Calculated properties

formula	symmetry	case	method	remark	formation energy [eV atom⁻¹]	lab value
Mo12RhPb3	Fm-3	-	MACE-MPA-0 (machine-learned potential)	-	0.30	-
Ag₇Al₃	Pmm2	-	PET-MAD-S 1.6 (machine-learned potential)	-	0.00	-
VWAl	P3m1	-	vdW-DF-C09	doubtful: it includes the strain energy of another functional's geometry	-0.12	-
SrTe₃	P-42₁m	-	AM05	-	-0.85	-
Nb₄Mo	I4/m	-	SevenNet-l3i5 (machine-learned potential)	-	-0.05	-
Ta3MoRh2Co2	Fmm2	-	GGA-PBEsol	-	-0.25	-
EuCo₂P₂	I4/mmm	-	GGA-PBEsol	-	-1.03	-
CsHO	Pnma	-	WC	doubtful: it includes the strain energy of another functional's geometry	-1.46	CsHO (Cmcm): formation enthalpy = -97.2 kcal/mol (298 K)
MgPb₃Sn₂Se₆	P3m1	-	MS2	doubtful: it includes the strain energy of another functional's geometry	-0.59	-
HfZrMoGe₂	Cmmm	-	r2SCAN meta-GGA	-	-0.71	-
Si₂Te₃	P-31m	-	rev-vdW-DF2	-	0.02	Si2Te3 (P-31c): formation enthalpy = -18.3 kcal/mol, or -0.159 eV/atom (mass spectrometry of vapour)
CdZn₃S₄	Cm	-	HSE06 hybrid DFT	-	-0.91	-
CeYRh₂P₂	Pc	-	GGA-PBEsol	-	-1.29	-
Fe₄CoNi₃Pt₄	Imm2	-	GGA-PBEsol	-	-0.10	-
TaMoS2Te2	Pm	sheet, 1 layer	PET-OMat-S (machine-learned potential)	doubtful: it includes the strain energy of another functional's geometry	-0.60	-
In₂Al₅P₂As₅	R3m	-	PET-MAD-S 1.6 (machine-learned potential)	-	-0.55	-